Simulation summary

Compound & Case & Method & Remark & Initial-state Ga 1s binding-energy shift (relative to its element's mean in the defect-free film) [eV] & Initial-state Ga 1s binding-energy shift (relative to the same atom without the defect) [eV] \\
\hline
amorphous oxide with a metal composition of In:Ga:Zn = 2:1:1 & Ga atom (bonded to 6 O; 3.97 Å from the defect) at an O vacancy holding two H (charge 0; as two H on metals; the missing O was bonded to 4 In; nearest metals In at 1.9 Å, In at 2.4 Å, In at 2.6 Å, In at 3.5 Å and In at 3.6 Å) & r2SCAN & not checked against measurements; a learned potential made the glass; includes a lasting rearrangement of the glass; with the core hole its sign may differ & 0.14 & 0.27 \\
amorphous InGaZnO4 (cooled at 3 K/ps) & Ga atom (bonded to 4 O; 3.58 Å from the defect) at an O vacancy (charge +2; the missing O was bonded to 3 In; nearest metals In at 2.3 Å, In at 2.6 Å, In at 2.7 Å, Ga at 2.8 Å and Ga at 3.1 Å) & r2SCAN & not checked against measurements; a learned potential made the glass; without the cell's charged background, about 0.2 eV higher per unit of positive charge; with the core hole its sign may differ & 0.09 & 0.03 \\
amorphous Ga2O3 & Ga atom (bonded to 4 O; 3.26 Å from the defect) at interstitial H (charge +1; as a hydroxyl; nearest metals Ga at 2.4 Å, Ga at 2.5 Å, Ga at 2.8 Å, Ga at 3.3 Å and Ga at 3.3 Å) & r2SCAN & not checked against measurements; a learned potential made the glass; includes a lasting rearrangement of the glass; without the cell's charged background, about 0.2 eV higher per unit of positive charge; with the core hole its sign may differ & 0.09 & 0.04 \\
amorphous oxide with a metal composition of In:Ga:Zn = 1:4:1 & Ga atom (bonded to 4 O and 1 H; to 4 O without the defect; 1.79 Å from the defect) at interstitial H (charge -1; as H on metal; nearest metals Zn at 1.6 Å, Ga at 1.8 Å, Ga at 2.7 Å, Ga at 3.4 Å and Ga at 3.4 Å) & r2SCAN & not checked against measurements; a learned potential made the glass; usually not the lowest form at this charge; without the cell's charged background, about 0.2 eV higher per unit of positive charge; with the core hole its sign may differ & 0.23 & -0.09 \\